DFT results

With DFT-PBEsol, we obtain for BiCsNaTl (R3m, No. 160) a mean atomic volume of 40.5 Å3/atom. Calculations on AgCuSe6 (C2/m, No. 12) with r²SCAN+rVV10 yield a mean atomic volume of 24.4 Å3/atom.